DFT-PBEsol gives Al1 P3 Si1 [No. 62] a calculated E$_{LUMO}$ − E$_{HOMO}$ of 0.159 eV. PET-MAD-S 1.6 (machine-learned potential) predicts that Ag2 La6 Zn1 [No. 164] has a ΔH$_{f}$ of -0.15 eV per atom. DFT-PBEsol predicts that the neutral germanium vacancy in Ge1 Pd3 Sr2 [No. 166] (24-atom host supercell) has a N(E) within ~0.4 eV of E$_{F}$ of 0.415 states/eV per atom. MACE-MPA-0 (machine-learned potential) predicts that a neutral Pb-on-Cd antisite in SrPbCdO2Cl2 [Cm] (28-atom cell, from the pure elements) has a formation energy E$_{f}$ of 0.53 eV.